CoPdSn4 in P4/mmm
functional: MACE-MPA-0 (machine-learned potential)
arithmetic mean of the Voigt and Reuss shear moduli: 27.85 GPa
E_Hill: 74.82 GPa
C11: 114.1 GPa
C12: 69.95 GPa
C13: 53.67 GPa
C33: 132.2 GPa

Tl2O, two-dimensional structure, under an in-plane biaxial strain of -3%
functional: PBEsol+SOC
calculated minimum direct energy gap: 0.638 eV

HfMoPt8 in P-1, uniaxial [001] strain of -2.4%
functional: DFT-PBEsol
d_max from Mo to its first coordination shell: 2.809 Å
mean strain normal to the load axis: 0.826 %

InGaSb2 in P3m1
functional: DFT (LDA)
lowest zone-center optical phonon frequency (negative if imaginary): 31.64 cm^-1

LiAuI4 in P21/c, +1% (001) biaxial strain
functional: PBE+D3(BJ)
d_max from Au to its first coordination shell: 2.692 Å
strain perpendicular to the (001) plane: -0.892 %

Pb3S2Se in I4/mmm
functional: DFT-PBE
unit-cell parameter a: 4.302 Å
c: 18.23 Å
density ρ: 7.528 g/cm^3
average nearest-neighbor distance: 2.995 Å
shortest Se–X distance (X in the first shell): 3.042 Å
d_max from Se to its first coordination shell: 3.100 Å

Zn8S7Se in P3m1
functional: DFT-PBE
calculated band gap: 1.49 eV

BAlN2 in P3m1
functional: DFT-PBE
remark: doubtful
CBM effective mass: 0.79 m_e

Al3Sb2As in P3m1
functional: GW (G₀W₀@PBE)
calculated band gap: 0.80 eV

CaZnO2 in P3m1, -1.5% (11-20) biaxial strain
functional: DFT (LDA)
remark: without LO-TO splitting
highest Γ-point phonon frequency: 541 cm^-1

BaSrNbPbO6 in Pmmm
functional: DFT (LDA)
calculated band gap: 0.00 eV

Eu4Fe3B6 in R-3m
functional: PBE+U
unit-cell parameter a: 5.421 Å
c: 22.47 Å

YbSi in Cmcm, +2% biaxial strain in the (100) plane
functional: PET-OMat-S (machine-learned potential)
energy relative to the unstrained structure: 8.979 meV atom⁻¹
average in-plane normal stress (+ tensile, − compressive): 3.374 GPa

Cs6CoZnCl10 in I-42m, uniaxial [110] strain of -2.4%
functional: TPSS
net magnetization: 0.17 μ_B/atom

HfSSe in P3m1, +0.5% biaxial strain in the (0001) plane
functional: GW (G₀W₀@PBE)
calculated minimum direct energy gap: 2.516 eV

Ni in Fm-3m
functional: DFT-PBEsol
bulk modulus K: 227 GPa
experiment: bulk modulus = 186 GPa (isothermal)